First-principles data

At the r2SCAN level, stishovite (SiO2) (P42/mnm) shows a ρ_calc of 4.27 g/cm3, a decomposition energy (negative if stable) of 143 meV atom⁻¹ and a cohesive energy of 6.33 eV/atom. Measurements on it find a density of 4.29 g/cm³ (stishovite, quenched, zero pressure) and a cohesive energy of 1809.7 kJ/mol (stishovite, 298 K, enthalpy of atomisation from thermochemical data). At the r2SCAN level, Nb10Ge7 (P-31m) shows a ρ_calc of 8.39 g/cm3, a decomposition energy (negative if stable) of 8 meV atom⁻¹, a cohesive energy of 5.90 eV/atom and a DOS at the Fermi level of 0.57 per eV per atom.